First-principles data

We ran r2SCAN meta-GGA on MgPd2In (I4/mmm) and found that its net spin moment is 0.00 Bohr magnetons per atom. When O3SbTl (Fd-3m) is calculated with r2SCAN+rVV10, the net spin moment is 0.00 Bohr magnetons per atom. When Bi2Sr9Te6 (Cmc21) is calculated with r2SCAN+rVV10, the net spin moment is 0.00 Bohr magnetons per atom. When PdGa2 (Im-3m) is calculated with r2SCAN meta-GGA, the net spin moment is 0.00 Bohr magnetons per atom.